DFT results

We ran DFT-PBEsol on MgIrAgIn (F-43m) and found that its minimum optical phonon frequency ω_min at the Γ point (imaginary modes negative) is 96.90 1/cm, its electron-phonon coupling strength λ is 0.350 and its mean free path of electrons at 300 K is 13.48 nm.

We ran r²SCAN+D3(BJ) on TiMoS3Se (P3m1) and found that its mean density of states in a window of roughly ±0.2 eV centred on EF is 0.351 states/eV per atom.